Computed values

Calculations on the coincidence interface of Al-terminated θ-CuAl2(001) with N-terminated WC-type TaN(0001) (near-coincidence 3:15 cell, rotated through 15°, TaN layer under 0.1% and -3.7% in-plane strain) with PBEsol (remark: not checked against measurements; an idealized interface; the partner is strained, as a thick film wouldn't be; a lower structure may exist) yield a W_sep for cleavage within the CuAl₂, interfacial CuAl₂ layer left on the interface of 2.59 J/m².
Calculations on the coincidence interface of Al-terminated θ-CuAl2(001) with two sheets of graphene (matched at 3:20 surface cells, rotated by 15°, graphene strained by 3.5% and -0.4%) with rev-vdW-DF2 (remark: not checked against measurements; an idealized interface; the partner is strained, as a thick film wouldn't be; a lower structure may exist) yield a W_sep for cleavage within the CuAl₂, interfacial CuAl₂ layer left on the interface of 2.13 J/m².
Calculations on the coincidence interface of Al-terminated θ-CuAl2(001) with Ti(0001) (coincidence lattice with 3:15 surface cells, θ = 15°, ε(Ti) = 0.1%, -3.6%) with r2SCAN (remark: not checked against measurements; an idealized interface; the partner is strained, as a thick film wouldn't be; the partner has distorted; the interface was relaxed in a higher electronic state; its electronic or magnetic state is unsure) yield a W_sep for cleavage within the CuAl₂, interfacial CuAl₂ layer left on the interface of 2.17 J/m².
Calculations on the coincidence interface of Al-terminated θ-CuAl2(001) with O-terminated α-quartz SiO2(0001) (near-coincidence 3:5 cell, rotated through 15°, SiO₂ layer under 3.5% and -0.4% in-plane strain) with RPBE (remark: not checked against measurements; an idealized interface; the partner is strained, as a thick film wouldn't be; a lower structure may exist; the partner has distorted; the bare oxygen-rich face may have a lower form) yield a W_sep for cleavage within the CuAl₂, interfacial CuAl₂ layer left on the interface of 1.85 J/m².